When a Zn atom (neighbours O at 1.90, 1.92 and 1.96 Å; nearest metal Zn at 2.91 Å; 2.24 Å from the defect) at an O vacancy (charge +2; the missing O was bonded to 2 In and 2 Zn; nearest metals In at 2.2 Å, Zn at 2.2 Å, In at 2.3 Å, Zn at 2.8 Å and Zn at 3.4 Å) in amorphous In-Zn oxide (In:Zn = 1:2) is calculated with LAK on r²SCAN geometries (remark: such values missed their lab check; a learned potential made the glass), the quadrupole coupling C_Q of ⁶⁷Zn is 50.6 MHz and the field-gradient asymmetry η is 0.43.
We ran HSE06 on r²SCAN geometries on a Zn atom (bonded to 4 O; 3.15 Å from the defect) at interstitial H (charge -1; as a hydroxyl; nearest metals Ga at 2.5 Å, Zn at 2.6 Å, Zn at 2.8 Å, Zn at 2.8 Å and Ga at 3.1 Å) in amorphous Ga-Zn oxide (Ga:Zn = 1:1) (remark: such values missed their lab check; a learned potential made the glass; metals trap two of the electrons; includes a lasting rearrangement of the glass) and found that its quadrupole coupling C_Q of ⁶⁷Zn is 29.5 MHz.
When a Zn atom (bonded to 3 O; to 4 O without the defect; 2.29 Å from the defect) at an O vacancy (charge +2; the missing O was bonded to 1 Ga and 2 Zn; nearest metals Zn at 2.2 Å, Zn at 2.3 Å, Ga at 2.7 Å, Ga at 3.1 Å and Zn at 3.3 Å) in amorphous Ga-Zn mixed oxide with a molar Ga-to-Zn ratio of 1:5 is calculated with DFT (r2SCAN) (remark: such values missed their lab check; a learned potential made the glass; includes a lasting rearrangement of the glass), the quadrupole coupling C_Q of ⁶⁷Zn is 53.7 MHz and the field-gradient asymmetry η is 0.36.
When a Zn atom (bonded to 4 O at 1.93 to 2.04 Å) in amorphous Ga-Zn mixed oxide with a molar Ga-to-Zn ratio of 1:2 (quenched, defect-free, sample ID 5) is calculated with r²SCAN with semicore states (remark: such values missed their lab check; a learned potential made the glass; the sign means little, as η is near 1), the quadrupole coupling C_Q of ⁶⁷Zn is 14.8 MHz.